bare GaAs(110) surface, surface As atom (bonded to 3 Ga, and to Zr of the adsorbate; 0.2 Å below the adsorbate-free surface's top heavy atom; one of 2 alike) beside intact adsorbed ZrCl4, surface coverage 0.74 nm⁻²
functional: r²SCAN+rVV10
As-Ga bond distance: 2.44 Å
length of the As-Zr bond to the adsorbed species: 2.98 Å